First-principles data

| formula | symmetry | method | result |
|---|---|---|---|
| FeRh3Al4 | P4/mmm | DFT (r2SCAN) | iron electric field gradient (V_zz) -7.68 ×10²¹ V/m²; (V_xx − V_yy)/V_zz at the Fe site 0.00 |
| TlMn2InBr8 | C2/m | r2SCAN+U+rVV10 | indium electric field gradient (V_zz) -3.37 ×10²¹ V/m²; (V_xx − V_yy)/V_zz at the In site 0.11; magnitude of e²qQ/h at the In site 62.9 MHz; maximum indium nuclear quadrupole resonance (NQR) frequency 10.5 MHz |
| Rh6In3Sn2B2 | P-62m | DFT (r2SCAN) | rhodium electric field gradient (V_zz) -7.70 ×10²¹ V/m²; (V_xx − V_yy)/V_zz at the Rh site 0.46; indium electric field gradient (V_zz) -16.5 ×10²¹ V/m²; (V_xx − V_yy)/V_zz at the In site 0.28; magnitude of e²qQ/h at the In site 308 MHz; maximum indium nuclear quadrupole resonance (NQR) frequency 51.1 MHz |
| BaSrPd2 | Amm2 | DFT (r2SCAN) | barium electric field gradient (V_zz) -2.47 ×10²¹ V/m²; (V_xx − V_yy)/V_zz at the Ba site 0.80; magnitude of e²qQ/h at the Ba site 14.1 MHz; maximum barium nuclear quadrupole resonance (NQR) frequency 7.77 MHz; strontium electric field gradient (V_zz) -3.24 ×10²¹ V/m²; (V_xx − V_yy)/V_zz at the Sr site 0.16 |
| Hf2ZrSi2 | P4/mbm | DFT (r2SCAN) | hafnium electric field gradient (V_zz) 0.36 ×10²¹ V/m²; (V_xx − V_yy)/V_zz at the Hf site 0.60; magnitude of e²qQ/h at the Hf site 29.2 MHz; maximum hafnium nuclear quadrupole resonance (NQR) frequency 6.03 MHz; zirconium electric field gradient (V_zz) 1.08 ×10²¹ V/m²; (V_xx − V_yy)/V_zz at the Zr site 0.00 |
| Hf2FeGe | P21/m | DFT (r2SCAN) | iron electric field gradient (V_zz) 5.31 ×10²¹ V/m²; (V_xx − V_yy)/V_zz at the Fe site 0.00; germanium electric field gradient (V_zz) 7.02 ×10²¹ V/m²; (V_xx − V_yy)/V_zz at the Ge site 0.20; magnitude of e²qQ/h at the Ge site 33.3 MHz; maximum germanium nuclear quadrupole resonance (NQR) frequency 5.53 MHz |
| C8H11NO7 | P-1 | r2SCAN+rVV10 | nitrogen electric field gradient (V_zz) 0.35 ×10²¹ V/m²; (V_xx − V_yy)/V_zz at the N site 0.94; magnitude of e²qQ/h at the N site 0.174 MHz; maximum nitrogen nuclear quadrupole resonance (NQR) frequency 0.171 MHz |
| MnIn2AlSe6 | C2/c | r2SCAN+rVV10 | manganese electric field gradient (V_zz) -0.73 ×10²¹ V/m²; (V_xx − V_yy)/V_zz at the Mn site 0.75; magnitude of e²qQ/h at the Mn site 5.82 MHz; maximum manganese nuclear quadrupole resonance (NQR) frequency 1.61 MHz; indium electric field gradient (V_zz) 6.67 ×10²¹ V/m²; (V_xx − V_yy)/V_zz at the In site 0.85 |
| Cs2Zn(SO4)2·6H2O Tutton's salt | - | DFT (r2SCAN) | cesium electric field gradient (V_zz) 2.87 ×10²¹ V/m²; (V_xx − V_yy)/V_zz at the Cs site 0.99; magnitude of e²qQ/h at the Cs site 0.238 MHz; maximum cesium nuclear quadrupole resonance (NQR) frequency 0.046 MHz; zinc electric field gradient (V_zz) -2.84 ×10²¹ V/m²; (V_xx − V_yy)/V_zz at the Zn site 0.69 |
| FrCOF3 | P21/c | DFT (r2SCAN) | francium electric field gradient (V_zz) -10.1 ×10²¹ V/m²; (V_xx − V_yy)/V_zz at the Fr site 0.28; carbon electric field gradient (V_zz) -2.90 ×10²¹ V/m²; (V_xx − V_yy)/V_zz at the C site 0.05; oxygen electric field gradient (V_zz) 11.7 ×10²¹ V/m²; (V_xx − V_yy)/V_zz at the O site 0.06 |
| Rb2TiCl2F4 | C2/m | DFT (r2SCAN) | rubidium electric field gradient (V_zz) -3.24 ×10²¹ V/m²; (V_xx − V_yy)/V_zz at the Rb site 0.64; magnitude of e²qQ/h at the Rb site 10.5 MHz; maximum rubidium nuclear quadrupole resonance (NQR) frequency 5.58 MHz; titanium electric field gradient (V_zz) 10.2 ×10²¹ V/m²; (V_xx − V_yy)/V_zz at the Ti site 0.18 |
| Ag2InF6 | P21/c | DFT (r2SCAN) | silver electric field gradient (V_zz) -9.98 ×10²¹ V/m²; (V_xx − V_yy)/V_zz at the Ag site 0.54; indium electric field gradient (V_zz) -6.33 ×10²¹ V/m²; (V_xx − V_yy)/V_zz at the In site 0.75; magnitude of e²qQ/h at the In site 118 MHz; maximum indium nuclear quadrupole resonance (NQR) frequency 18.8 MHz |
| AuAlS2 | C2/c | r2SCAN+rVV10 | aluminum electric field gradient (V_zz) -1.49 ×10²¹ V/m²; (V_xx − V_yy)/V_zz at the Al site 0.48; magnitude of e²qQ/h at the Al site 5.30 MHz; maximum aluminum nuclear quadrupole resonance (NQR) frequency 1.53 MHz; sulfur electric field gradient (V_zz) 5.64 ×10²¹ V/m²; (V_xx − V_yy)/V_zz at the S site 0.96 |
| Y4GaSnN | Cmcm | DFT (r2SCAN) | gallium electric field gradient (V_zz) -2.75 ×10²¹ V/m²; (V_xx − V_yy)/V_zz at the Ga site 0.07; magnitude of e²qQ/h at the Ga site 11.4 MHz; maximum gallium nuclear quadrupole resonance (NQR) frequency 5.68 MHz; tin electric field gradient (V_zz) -6.37 ×10²¹ V/m²; (V_xx − V_yy)/V_zz at the Sn site 0.01 |
| Sc3Au2In2 | Cmmm | DFT (r2SCAN) | indium electric field gradient (V_zz) -8.62 ×10²¹ V/m²; (V_xx − V_yy)/V_zz at the In site 0.72; magnitude of e²qQ/h at the In site 161 MHz; maximum indium nuclear quadrupole resonance (NQR) frequency 25.7 MHz |
| Pd6PtCu2 | P42/mnm | DFT (r2SCAN) | copper electric field gradient (V_zz) 0.22 ×10²¹ V/m²; (V_xx − V_yy)/V_zz at the Cu site 0.40; magnitude of e²qQ/h at the Cu site 1.17 MHz; maximum copper nuclear quadrupole resonance (NQR) frequency 0.602 MHz |
| Nb2Cr3Mn | R-3m | DFT (r2SCAN) | niobium electric field gradient (V_zz) -0.75 ×10²¹ V/m²; (V_xx − V_yy)/V_zz at the Nb site 0.04; magnitude of e²qQ/h at the Nb site 5.83 MHz; maximum niobium nuclear quadrupole resonance (NQR) frequency 0.971 MHz; chromium electric field gradient (V_zz) -1.78 ×10²¹ V/m²; (V_xx − V_yy)/V_zz at the Cr site 0.89 |
| Sr2PdZnAl6 | R-3 | DFT (r2SCAN) | strontium electric field gradient (V_zz) -7.28 ×10²¹ V/m²; (V_xx − V_yy)/V_zz at the Sr site 0.00; magnitude of e²qQ/h at the Sr site 53.7 MHz; maximum strontium nuclear quadrupole resonance (NQR) frequency 8.95 MHz; palladium electric field gradient (V_zz) 0.88 ×10²¹ V/m²; (V_xx − V_yy)/V_zz at the Pd site 0.00 |
| CaAu2Zn6 | P4/mmm | DFT (r2SCAN) | calcium electric field gradient (V_zz) 2.44 ×10²¹ V/m²; (V_xx − V_yy)/V_zz at the Ca site 0.00; magnitude of e²qQ/h at the Ca site 2.41 MHz; maximum calcium nuclear quadrupole resonance (NQR) frequency 0.516 MHz |
| SrThAs2 | R-3m | r2SCAN+rVV10 | strontium electric field gradient (V_zz) -1.44 ×10²¹ V/m²; (V_xx − V_yy)/V_zz at the Sr site 0.00; magnitude of e²qQ/h at the Sr site 10.6 MHz; maximum strontium nuclear quadrupole resonance (NQR) frequency 1.77 MHz; thorium electric field gradient (V_zz) 6.28 ×10²¹ V/m²; (V_xx − V_yy)/V_zz at the Th site 0.00 |
| Hf3Mn7Fe2 | R-3m | DFT (r2SCAN) | iron electric field gradient (V_zz) -4.95 ×10²¹ V/m²; (V_xx − V_yy)/V_zz at the Fe site 0.32 |
| La2Sc2Ge2O | I4/mmm | DFT (r2SCAN) | lanthanum electric field gradient (V_zz) 5.19 ×10²¹ V/m²; (V_xx − V_yy)/V_zz at the La site 0.00; magnitude of e²qQ/h at the La site 25.9 MHz; maximum lanthanum nuclear quadrupole resonance (NQR) frequency 5.54 MHz; scandium electric field gradient (V_zz) -2.64 ×10²¹ V/m²; (V_xx − V_yy)/V_zz at the Sc site 0.01 |
| Hf3FeC | Cmcm | DFT (r2SCAN) | iron electric field gradient (V_zz) -3.69 ×10²¹ V/m²; (V_xx − V_yy)/V_zz at the Fe site 0.64; carbon electric field gradient (V_zz) -0.07 ×10²¹ V/m²; (V_xx − V_yy)/V_zz at the C site 0.58 |
| SrAsSe2F | P4/nmm | r2SCAN+rVV10 | strontium electric field gradient (V_zz) 1.35 ×10²¹ V/m²; (V_xx − V_yy)/V_zz at the Sr site 0.00; magnitude of e²qQ/h at the Sr site 9.93 MHz; maximum strontium nuclear quadrupole resonance (NQR) frequency 1.65 MHz; arsenic electric field gradient (V_zz) -8.97 ×10²¹ V/m²; (V_xx − V_yy)/V_zz at the As site 0.00 |